HSE06 ΔSCF on r2SCAN+rVV10 geometries gives an O atom (in ClMoO2; bonded to Mo, and to Hf of the surface) of the adsorbed product of the step O-H* + MoO2Cl2 → O-MoO2Cl* + HCl on hydroxylated monoclinic HfO2(001), with 7.6 bridging OH per nm² (coverage 0.95 per nm²) (remark: not checked against measurements; the product may have lower forms) a core-level O 1s binding-energy shift (relative to O bonded to Mo in gaseous MoO2Cl2) of -2.32 eV.

CCSD(T)//ωB97X-D3(BJ) predicts that the gas-phase DEA reaction BF(OH)2 + e⁻ → B(OH)2 + F⁻ (remark: not checked against measurements) has a thermochemical threshold energy at 0 K of 3.89 eV.